Simulation summary

Task: estimate the PBEsol on r2SCAN geometries result for germanium at an interstitial site in ZrSi2 (zirconium disilicide) in Cmcm (remark: not checked against measurements; it pushes an atom of Si off its site).
Answer: solution energy of Ge relative to bulk Ge 3.13 eV

Q: What does DFT-r2SCAN give for an O atom (bonded to 1 Ga and 2 Zn; 3.20 Å from the defect) at an O vacancy holding one H (charge +1; as H on metal; the missing O was bonded to 1 Ga and 2 Zn; nearest metals Ga at 1.9 Å, Zn at 1.9 Å, Zn at 2.5 Å, Ga at 3.3 Å and Zn at 3.4 Å) in amorphous mixed oxide of indium, gallium and zinc in the atomic proportions 1:1:2 (remark: not checked against measurements; a learned potential made the glass; without the cell's charged background, about 0.2 eV higher per unit of positive charge; with the core hole its sign may differ)?
A: The O 1s XPS binding energy shift (initial-state approximation) referenced to the mean of all O sites in the defect-free film is -0.10 eV and the O 1s binding energy shift in the initial-state approximation, relative to the same atom without the defect is 0.11 eV.

Q: What does RPBE//rev-vdW-DF2 give for the reaction Rh(CH2CHCH2)(CO)2* → Rh(CO)2* + CH2CHCH2* on Si-terminated MnP-type RhSi(011) (axes b < a < c) precovered with 7.6 Cl per nm² (lateral cell area: 1.58 nm²) (remark: the barrier may be too high, as the path starts above the reactants' lowest state; the layer rearranges into a higher form than its reference, and a lower one may exist)?
A: The apparent activation energy relative to the gas-phase reactant is 2.42 eV and the difference in gas-referenced transition-state energy between the covered and clean surfaces (covered − clean) is 3.60 eV.

Task: estimate the r2SCAN+rVV10 result for a tetragonal-phase (P4mm) PbTiO3 (001) capacitor with a SrO-ended SrRuO3(001) lower electrode and a Pt(001) upper electrode, shorted (17 cation planes thick, ending in TiO2, cubic perovskite SrRuO3 and fcc Pt strained to fit the film, abrupt single-domain model, polarized away from the top interface, reached by spontaneous reversal from the opposite polarity, at the interface that the polarization points toward) (remark: not checked against measurements; the film reconstructed here).
Answer: Ti(film)–Sr(electrode) contacts per unit interface area 26.6 per nm², shortest contact distance between film Ti and electrode Sr atoms 3.44 Å, average Ti–Sr contact length (Ti in the film, Sr in the electrode) 3.44 Å, Pb(film)–Sr(electrode) contacts per unit interface area 6.6 per nm², shortest contact distance between film Pb and electrode Sr atoms 4.00 Å and average Pb–Sr contact length (Pb in the film, Sr in the electrode) 4.00 Å

Task: estimate the r2SCAN with semicore states result for an In atom (bonded to 5 O at 2.12 to 2.19 Å) in amorphous oxide of In and Zn in the atomic ratio 1:1 (defect-free quenched configuration #7) (remark: such values missed their lab check, which had only other elements; a learned potential made the glass).
Answer: ¹¹⁵In NQCC (C_Q) 202 MHz

Q: What does rev-vdW-DF2 give for the reaction Ru(acac)2(CO)2(g) + AlCl3(g) + 7/2 H2(g) → RuAl(s) + CH3CCC(CH3)O(g) + CH3CHO(g) + CH3CCH(g) + 2 CO(g) + 3 HCl(g) + 2 H2O(g) (acac: acetylacetonate) (remark: this method missed its lab check, putting depositions too far uphill)?
A: The ΔE_elec of reaction is 7.68 eV, the Gibbs free energy of reaction at 200 °C and 1 bar partial pressure of each gas is 3.69 eV, the Gibbs free energy of reaction at 300 °C and 1 bar partial pressure of each gas is 2.88 eV and the Gibbs free energy of reaction at 400 °C and 1 bar partial pressure of each gas is 2.07 eV.

Q: What does BEEF-vdW on rev-vdW-DF2 geometries give for an ordered monolayer of the carboxylic acid C11H5F17O2 (R-COOH → RCOO* + ½ H2, R = 1H,1H,2H,2H-perfluorodecyl) on pristine Ni(111) (2.75 × 10¹⁴ molecules/cm², 1 per cell) (remark: not checked against measurements)?
A: The average reaction energy per adsorbate (uncoated surface and gas as reference, negative = favourable) is -1.37 eV and the bare-substrate work function is 5.28 eV.

Task: estimate the transition-state theory on HSE06-D3(BJ)//r2SCAN+rVV10 with a ωB97M-V cluster correction result for the etch step (*O)SnF3 + H2O(g) → *OH + SnF3(OH)(g) (H2O breaking the last Sn-O back bond; once the site has reacted with 2 HF; Sn in place of the reacting Si atom; the site also has a dative bond to *OH) on SiO2(101) surface in the α-cristobalite phase with a silanol number of 4.9 OH/nm² (single silanols) (1.63 nm² slab model) (remark: r2SCAN+rVV10 missed its lab check on barriers; a higher saddle may lie on the way; other bonds change too; the products lie above the transition state; the saddle may be that of another motion; this method's largest rise lies between other states).
Answer: log10 of the forward rate per vacant site (s⁻¹) from the gas at a reactant partial pressure of 1 Torr and 250 °C 2.2, log10 of the forward rate per vacant site (s⁻¹) from the gas at a reactant partial pressure of 1 Torr and 600 °C 2.4, log10 of the rate constant in s⁻¹ for passage from the adsorbed state through the TS at 25 °C -0.4, log10 of the rate constant in s⁻¹ for passage from the adsorbed state through the TS at 250 °C 5.9 and log10 of the rate constant in s⁻¹ for passage from the adsorbed state through the TS at 600 °C 9.2